formula & symmetry & functional & density [g/cm³] & energy above competing phases [meV/atom] & cohesive energy [eV/atom] & states at Fermi level [per eV per atom] \\
\hline
Hf2Zr2TiC3N2 & Cm & r2SCAN & 9.05 & 44 & 7.53 & 0.23 \\